First-principles data

Q: What does r²SCAN+rVV10 give for single HCl on free-standing 1L 1H-MoS2 (one molecule) with one Mo and all six of its S neighbours missing (remark: r2SCAN+rVV10 missed its lab check on the few such cases measured; the empty opening is metastable; one such state, which may not be the lowest)?
A: The dissociative adsorption energy E_ads,diss, referenced to the gas-phase molecule is -3.48 eV.